DFT results

* Ni7Cu3 (space group C2/m): DFT-r2SCAN (remark: doubtful: it includes the strain energy of another functional's geometry) E$_{f}$ 0.1 eV per atom
* Zn$_{4}$Be$_{3}$S$_{6}$Se (space group R3m): MS1 (remark: doubtful: it includes the strain energy of another functional's geometry) E$_{f}$ -0.9 eV per atom
* InNi$_{8}$CuSn$_{2}$ (space group P3m1): mBEEF (remark: doubtful: it includes the strain energy of another functional's geometry) E$_{f}$ -0.1 eV per atom
* AgZnAsO$_{4}$ (space group I-4): DFT-r2SCAN E$_{f}$ -1.2 eV per atom
* AuCu$_{2}$Al (space group P4/mmm): r²SCAN+rVV10 (remark: doubtful: it includes the strain energy of another functional's geometry) E$_{f}$ -0.2 eV per atom
* In$_{3}$Al$_{2}$Sb$_{5}$ (space group R3m): DFT-PBEsol E$_{f}$ -0.1 eV per atom
* Zr$_{4}$TaN$_{4}$ (space group I4/m): PET-OMat-S (machine-learned potential) E$_{f}$ -1.5 eV per atom
* BaZrO3 (space group I4/mcm): BLYP E$_{f}$ -3.4 eV per atom; vs experiment: BaZrO3 (Pm-3m): formation enthalpy -1779.5 kJ/mol (298 K)